Computed values

At the DFT (PBEsol) level, Zr₂TiGa₂(101) surface (P4/mbm) (9.9 Å film) shows a density of states within about 0.2 eV of the Fermi energy of 1.069 states/eV per atom, a spin polarization ratio near the Fermi energy of -2.41 % and a highest spin magnetic moment among all atomic sites of 0.621 μ_B.